With PBE, we obtain for hexagonal FeNiSn2 (space group P6/mmm) (under an applied pressure of 3 GPa) a theoretical E_gap of 0.0 eV. Calculations on Ba3HfTi2O9 (space group Amm2) with HSE06 yield a theoretical minimum direct band gap of 4.445 eV. Calculations on tetragonal O6Pb2SnZr (space group P4mm) (under biaxial strain of +0.5% in the (110) plane) with PBEsol yield a CBM effective mass of 0.38 m_e. Calculations on GePt3S4 (space group Pmmm) with PBE yield a density of electronic states g(E) within roughly 0.2 eV on either side of the Fermi level of 0.187 states/eV per atom.